DFT results

| compound | symmetry | functional | resistivity times mean free path along worst axis [×10⁻¹⁶ Ω m²] |
|---|---|---|---|
| BaPdAuSn2 intermetallic | #129 | r2SCAN | 30.9 |
| CaNiIn intermetallic | #62 | r2SCAN | 21.5 |